Calculated properties

| formula | symmetry | theory | computed minimum vertical band gap [eV] |
|---|---|---|---|
| gallium arsenate | C2221, #20 | MS2 | 3.703 |